an O vacancy in amorphous In-Ga-Zn oxide (In:Ga:Zn = 2:3:1), 174-atom sample no. 4, Fermi level at the conduction band minimum, against ½O2 by HSE06 (relaxed in HSE06) (remark: a learned potential made the glass; not checked against measurements; corrected for the glass's own relaxation) => lowest formation energy plus long-range migration barrier (charge +2) 3.66 eV
scandium trialuminide (No. 221), Zr on Sc's site at the superlattice intrinsic stacking fault on (111), displacement vector 1/3[-1-12] by PBEsol on r2SCAN geometries (remark: not checked against measurements) => segregation energy (on the site nearest the fault plane, negative if bound) 0.086 eV, segregation energy (on the lowest site near the fault, negative if bound) 0.016 eV